DFT results

With r2SCAN, we obtain for the (213̄4) TB in hcp-Hf (remark: this method missed its lab check) a grain boundary energy (γgb) of 0.978 J/m^2 and an excess volume per area, ΔV/A of 0.16 Å.